Computed values

With DFT (r2SCAN), we obtain for an ordered substitutional alloy with Mg occupying 1/16 of the Cu sites in Cu (copper) in #225 (neutral Cu15Mg cell of symmetry Im-3m, in tension along [110], other stresses relaxed) a true tensile stress (at 8.1% tensile strain) of 4.49 GPa, a true tensile stress (at 8.8% tensile strain) of 4.33 GPa and a true tensile stress (at 10% tensile strain) of 3.50 GPa. With B2GP-PLYP-D3(BJ)//ωB97X-D3(BJ), we obtain for the gas-phase dissociative electron attachment e⁻ + SeH(OSiMe3) → SeH⁻ + OSiMe3 (remark: not checked against measurements) a thermochemical threshold energy at 0 K of 0.65 eV. With r²SCAN+rVV10, we obtain for a slab model of the monoclinic ZrO$_{2}$ ($\bar{1}$11) surface (P21/c, free-standing, 6 cation layers) (2×1 cell, bare, doped with 2 Al for Zr and 1 O vacancy per 89 Å² cell, dopants in the middle layers) (remark: not checked against measurements) a mean effective coordination number of Al of 4.85, a mean bond length of Al of 1.893 Å, a mean Bader charge of Al of 2.50 e, a shortest distance from Al to Al of 2.89 Å, a shortest distance from Al to O vacancy of 2.28 Å and a mean change in the bond vectors far from the dopants of 0.04 Å. With DFT (r2SCAN), we obtain for Pca2₁ Hf$_{0.5}$Zr$_{0.5}$O$_{2}$ with 3.12% Zn on cation sites, compensated by vacancies on 1.56% of O sites ((001) film at +2% biaxial strain, one quasi-random Zr16Hf15ZnO63 cell, uniform polarization reversal with the polar and spacer layers swapping roles) (remark: the same calculation in r2SCAN+rVV10 missed its lab check; real films switch at far lower fields) an intrinsic coercive field from the path's steepest slope (forward) of 24.9 MV/cm and an intrinsic coercive field from the path's steepest slope (backward) of 21.7 MV/cm.